Simulation summary

crystal & space group & case & functional & remark & result \\
\hline
monoclinic InSH & Pm & - & r2SCAN+D3(BJ) & - & calculated band gap 2.17 eV \\
cubic AlYMg₂ & Fm3̄m & - & DFT (PBEsol) & - & lowest optical phonon at the zone centre (negative if imaginary) 162.8 cm⁻¹ \\
orthorhombic Pb₄Ge₃Sn & Amm2 & at p = 1 GPa & r2SCAN meta-GGA & - & density of states within about 0.2 eV of the Fermi level 0.180 states/eV per atom \\
rhombohedral Mg₃MoO₆ & R3 & - & B1WC & - & calculated band gap 3.91 eV \\
LaSn & Cmcm & +4.5% shear strain between [100] and [010] & HSE06 hybrid DFT & - & density of states within about 0.2 eV of the Fermi level 0.595 states/eV per atom; mean Fermi velocity 4.179 10⁵ m/s \\
orthorhombic V₂ZnO & Cmcm & - & HSE06 hybrid DFT & - & density of states within about 0.2 eV of the Fermi level 0.336 states/eV per atom \\
orthorhombic C₂H₆Cl₅TaTe & Cmc2₁ & at p = 3 GPa & HSE06+D3(BJ) & doubtful & electron effective mass 1.89 m_e \\
rhombohedral Ti₃MoN₄ & R3̄m & +1% equibiaxial strain in (0001) & r2SCAN meta-GGA & - & lattice constant a 3.025 Å; lattice constant c 29.57 Å; density 6.285 g/cm³; mean distance to the nearest neighbour 2.124 Å; shortest distance from Ti to its first shell of neighbours 2.106 Å; longest distance from Ti to its first shell of neighbours 2.135 Å \\
orthorhombic BaSrSnO₄ & Cmc2₁ & - & DFT (PBEsol) & - & volume 15.6 Å³/atom \\
CoGa2S4 & P-3m1 & - & rVV10 & - & density of states within about 0.2 eV of the Fermi level 0.241 states/eV per atom; spin polarisation near the Fermi level 99.94 %; shear modulus (Hill average) 22.29 GPa; Young's modulus (Hill average) 57.76 GPa; elastic constant C11 116.4 GPa; elastic constant C12 42.25 GPa \\
MoCl6 & P-31m & at 0.5 GPa & HSE06+D3 & - & volume 25.6 Å³/atom \\
orthorhombic CoTaNbSb₃ & I2₁2₁2₁ & - & PET-OMat-S (machine-learned potential) & without LO-TO splitting & highest zone-center phonon 227 cm-1 \\